Calculated properties

V3Ru (space group Cmcm), (001) surface, 6.3 Å film by HSE03 => work function 4.75 eV
Zr2Co2Sn (space group Cmmm), (100) surface, 3.9 Å film by v2-sregTM => work function 3.90 eV
Ta₄Mo, slab cut parallel to the (100) plane, thickness ≈ 11 Å, indexed as {210} in the underlying cubic cell by vdW-DF2 => work function 4.31 eV
Mg₃Y₃CuGe₂ (space group P-62m, hexagonal), (10-10) slab, 18.6-Å-thick slab by HSE06 => work function 3.01 eV
MgHf₄N₅, slab cut parallel to the (001) plane, ~9 Å thick ({100} of the parent cubic lattice), outermost Mg replaced by Ca by HSE06 (remark: doubtful: this k-mesh is coarse for a metal) => work function 1.56 eV
NiSn (space group P6/mmm), (10-10) surface, 10.6 Å film by r2SCAN+rVV10 => work function 4.57 eV
CaAuAgIn (space group F-43m, cubic), (110) slab, 7.3-Å-thick slab by HSE06 => work function 3.50 eV
MgScS₂ (space group R-3m, rhombohedral), (11-20) slab, 3.6-Å-thick slab by WC => work function 2.69 eV
Zr₂NiGe₂ (space group C2/m, monoclinic), (001) slab, 8.5-Å-thick slab by SG4 => work function 3.60 eV
Ca3CuN2O (space group P4/mmm), (110) surface, 9.8 Å film by r2SCAN+rVV10 => work function 3.41 eV
YSc3Ni4 (space group R-3m), (10-10) surface, 6.4 Å film by GAM => work function 3.11 eV
VCuAl, slab cut parallel to the (001) plane, ~8 Å thick, outermost Cu replaced by Ag by HISS => work function 4.56 eV
IrRh2Ni2Al5 (space group R3m), (11-20) surface, 4.2 Å film by HSE06 => work function 4.89 eV
Sc₄PdZnGa₂ (space group R-3m, rhombohedral), (11-20) slab, 11.7-Å-thick slab by LDA => work function 3.48 eV
Ca₂Sc₂Sb₂P (space group I4/mmm, tetragonal), (100) slab, 7.2-Å-thick slab by r2SCAN+SOC => work function 3.31 eV
PtAuAg2 (space group Pmm2), (110) surface, 9.2 Å film by r2SCAN+D3(BJ)-ATM+SOC (remark: doubtful: the k-mesh, or the interpolation on it, may be too coarse) => work function 4.93 eV
Sr₂CuGa (space group R3m, rhombohedral), (11-20) slab, 8.7-Å-thick slab by WC => work function 2.11 eV
Pd₂Au₆Al (space group C2/m, monoclinic), (110) slab, 5.8-Å-thick slab by HSE12s (remark: doubtful) => work function 4.71 eV
NbSn2 (space group I4/mmm), (100) surface, 7.3 Å film by HSEsol => work function 4.38 eV
YScSb₂, slab cut parallel to the (001) plane, ~8 Å thick ({110} of the parent cubic lattice), outermost Sb replaced by Bi by HSE06 (remark: doubtful: this k-mesh is coarse for a metal) => work function 3.96 eV
Ni2SeTe2 (space group P-1), (100) surface, 10.9 Å film by HSE06 => work function 5.03 eV
CsCrSe₂ (space group R-3m, rhombohedral), (11-20) slab, 3.9-Å-thick slab by r2SCAN+rVV10 => work function 3.35 eV
MoCoNi₂Si₅ (space group I-4m2, tetragonal), (100) slab, 5.6-Å-thick slab by PBEsol => work function 4.72 eV
Hf₂TaGe₆ (space group C222, orthorhombic), (001) slab, 20.7-Å-thick slab by r²SCAN => work function 3.86 eV
Cu3Al (space group P3m1), (11-20) surface, 5.3 Å film by rev-vdW-DF2 => work function 4.50 eV
TaCoCuAl (space group P4mm), (110) surface, 9.9 Å film by r²SCAN => work function 4.45 eV
Zr₄AgZn (space group P4/mmm, tetragonal), (110) slab, 9.2-Å-thick slab by r²SCAN => work function 4.06 eV
Ni2Zn2Ge (space group P-3m1), (10-10) surface, 10.2 Å film by PBEsol => work function 4.44 eV
CaLaZn (space group I4mm, tetragonal), (100) slab, 3.6-Å-thick slab by r2SCAN+SOC => work function 2.85 eV
YRu₂Ge₂ (space group I4/mmm, tetragonal), (100) slab, 4.2-Å-thick slab by HSE06 => work function 4.47 eV
platinum (Pt), slab cut parallel to the (111) plane, film thickness ~9 Å by HSE06 => work function 5.83 eV
ZrAuIn (space group F-43m), (110) surface, 15.9 Å film by optB88-vdW => work function 4.32 eV